First-principles data

When GdSe4Tl (No. 125) is calculated with r2SCAN+rVV10, the magnitude of the spin contribution to the gadolinium magnetic moment in the presence of SOC is 7.00 μB.

We ran r²SCAN on AmO4Y (No. 166) and found that its magnitude of the spin contribution to the americium magnetic moment in the presence of SOC is 3.90 μB, its magnitude of the spin contribution to the oxygen magnetic moment in the presence of SOC is 0.14 μB and its total spin magnetic moment with spin-orbit coupling is 3.86 μB per formula unit.

We ran r²SCAN on Na2NpO6Ti (No. 99) and found that its magnitude of the spin contribution to the neptunium magnetic moment in the presence of SOC is 0.91 μB.

We ran r2SCAN+U on Li4O6TaV (No. 5) and found that its magnitude of the spin contribution to the vanadium magnetic moment in the presence of SOC is 1.49 μB.

When LaNiNpO6 (No. 163) is calculated with r2SCAN+U, the magnitude of the spin contribution to the nickel magnetic moment in the presence of SOC is 1.67 μB.

When F6Hg3O2Pu (No. 65) is calculated with r2SCAN+rVV10, the magnitude of the spin contribution to the plutonium magnetic moment in the presence of SOC is 3.35 μB and the total spin magnetic moment with spin-orbit coupling is 3.86 μB per formula unit.

When FePtW2 (No. 123) is calculated with r²SCAN, the magnitude of the spin contribution to the iron magnetic moment in the presence of SOC is 2.45 μB.

When CoPt2Sc3 (No. 65) is calculated with r²SCAN, the magnitude of the spin contribution to the cobalt magnetic moment in the presence of SOC is 1.55 μB and the total spin magnetic moment with spin-orbit coupling is 0.98 μB per formula unit.